* gaseous Zr(OH)3: PBE0-D3(BJ) Zr-L bond length (L bound through O) 1.923 Å, intrinsic atomic orbital charge on the central Zr 1.25 e, atoms-in-molecules (AIM) charge of the central Zr atom 2.10 e
* diamond cubic silicon, Li-B pair (Li(i)–B(Si)), charge 0, C3v symmetry, local vibrational mode: the highest of 2, mainly a stretch of Si-B: r²SCAN kinetic energy distribution (KED) fraction for the B atom in the defect 0.83, kinetic energy distribution (KED) fraction for one silicon atom 2.09 Å from the defect's boron 0.10, kinetic energy distribution (KED) fraction for the Li atom in the defect 0.05, angular deviation from ⟨111⟩ of the motion of the boron atom in the defect 0 °
* amorphous InGaZnO4 generated with a cooling rate of 270 K/ps, Ga atom (neighbours O at 1.82, 1.87 and 1.91 Å; H at 1.55 Å; nearest metal Ga at 3.12 Å; 1.55 Å from the defect) at an O vacancy holding one H (charge -1; as H on metal; the missing O was bonded to 1 In, 1 Ga and 2 Zn; nearest metals Ga at 1.9 Å, Zn at 2.4 Å, Zn at 2.5 Å, In at 2.9 Å and Ga at 3.4 Å): r2SCAN ΔSCF (remark: not checked against measurements; a learned potential made the glass; it may ionize in a larger cell; metals trap two of the electrons, and in HSE06 such forms are almost never as stable as charge +1; without the cell's charged background, about 0.2 eV higher per unit of positive charge) Ga 2p binding energy relative to the average for gallium in the defect-free film 0.01 eV
* α-cristobalite SiO2(101) with 4.9 single silanols per nm², etch step (*O)2(*S)SiF + HF(g) + HF(g) → (*O)2SiF2 + *SH + HF(g) (HF breaking the Si-S back bond, with a second HF as the proton's relay; S in place of one of the site's O neighbours), 1.63 nm² cell: r2SCAN+rVV10 highest occupied level of the slab relative to the vacuum level before reaction -7.26 eV, E_LUMO − E_vac of the slab before reaction -1.59 eV, Δμ_⊥ per cell (initial surface → TS, outward positive) 0.08 e Å
* adsorbate-free Mo (110) facet, S atom (bonded to H and C, and to 2 Mo of the surface) of intact adsorbed BuSH, adsorbed at a surface density of 0.89 × 10¹⁴ per cm²: RPBE ΔSCF on r2SCAN+rVV10 geometries (remark: its lab check passed, but had no case like this; at best metastable, as a reacted form is lower) S 2p3/2 BE (vs. E_F, one-point calibration to experiment) 163.98 eV
* monoclinic HfZrO4 (HZO) [Pc, #7], substitutional La on the Zr site, polar orthorhombic phase, Hf and Zr in alternate (001) planes, charge +2, spin 3/2, about C1 symmetry, nucleus: O with 2 Hf at 2.09 to 2.32 Å, 1 Zr at 2.26 Å and 1 O at 2.29 Å, 2.81 Å from the atom with the most spin: DD-PBE0 on HSE06 geometries (remark: a lower, rearranged state exists; the ground state is unsure; the defect's images may have set the spin's place) isotropic ¹⁷O HFCC -15.0 MHz, ¹⁷O dipolar hyperfine coupling T (A∥ = a_iso + 2T) -29.4 MHz, ¹⁷O NQCC -9.19 MHz, N↑ − N↓ in the atom's Voronoi cell 0.558 electrons
* monoclinic HfO2 [P21/c], interstitial Ta, charge -1, atom: O with 3 Hf at 2.10 to 2.18 Å and 1 Ta at 2.20 Å, 2.2 Å from the defect: r2SCAN ΔSCF (remark: such values missed their lab check) O 1s core-level shift relative to the same site in the perfect crystal 0.18 eV, O 1s XPS chemical shift vs. the mean of all oxygen sites in the defect-free crystal -0.06 eV, O 1s BE shift due to initial-state effects, relative to the same lattice site in the pristine bulk 0.37 eV, final-state relaxation contribution to the O 1s BE shift from the perfect-lattice value at the same site -0.19 eV
* Mn impurity at the Σ5 (210)[001] symmetric tilt grain boundary in face-centered cubic Ir, solute concentration at the boundary of 1 atom/0.83 nm²: RPBE (remark: only its sign in r2SCAN was checked against measurements; the fracture surfaces are metastable) change in ideal work of separation per segregant atom, Rice-Wang thermodynamic model, segregant at its most favourable site on either fracture surface (negative if embrittling) -0.65 eV